DFT results

| Compound | Symmetry | Case | observed | Method | Result |
|---|---|---|---|---|---|
| ZrSn₂S₄Se₂ | Cm | +1.6% uniaxial strain along [010] | - | CAM-B3LYP | theoretical minimum vertical band gap 4.410 eV |
| X2-Sc₂SiO₅ | - | +0.75% biaxial strain in the (001) plane | - | r2SCAN | E(ε) − E(0) 1.014 meV atom⁻¹; mean biaxial stress (tension positive) 1.957 GPa |
| AsInS2 | R3m | - | - | r2SCAN | hole effective mass (harmonic mean over directions) 0.287 m_0 |
| Au₃Cu | Pmmn | - | Au3Cu (ordered L1_2, Pm-3m): band gap 0 eV (metallic, no gap) | HISS | theoretical electronic band gap 0.00 eV |
| Ta₄ReS₁₀ | Cm | - | - | HSE06 | electronic density of states near the Fermi level (within about 0.4 eV) 0.307 states/eV per atom |
| ThCu₂Sb₂ | P-3m1 | +2.25% biaxial strain in the (0001) plane | - | PBEsol | theoretical electronic band gap 0.00 eV |
| MgCdZnHgTe4 | Pmm2 | +1% uniaxial strain along [010] | - | PET-MAD-S 1.6 (machine-learned potential) | atomic volume 33.2 Å3/atom |
| GePbC2 | P3m1 | at 1 GPa | - | r²SCAN+rVV10 | electronic density of states near the Fermi level (within about 0.4 eV) 0.112 states/eV per atom |